Computed values

We ran r²SCAN on the (110) surface of ZrNiBi (F-43m) (11.0 Å film) and found that its nearest-neighbor distance averaged over all atoms is 2.637 Å, its film thickness measured between the outermost atomic centers is 9.324 Å and its minimum nearest-neighbour distance is 2.530 Å.

When a neutral Sr vacancy defect in SrCa2Pd2 intermetallic (#127) (30-atom host supercell, chemical potentials taken from the elemental phases) is calculated with r2SCAN+D3(BJ), the ΔE_f is 1.44 eV.

We ran HISS on a Hf atom occupying a Ti lattice site in TiRu2NiAl2 intermetallic (#99) (1 in every 4 substituted) and found that its mean density of states in a window of roughly ±0.4 eV centred on E_F is 0.236 states/eV per atom.

We ran r2SCAN+SOC on the (100) surface of ZrIn2Ga (I4/mmm) (6.1 Å film) and found that its electron work function is 4.24 eV.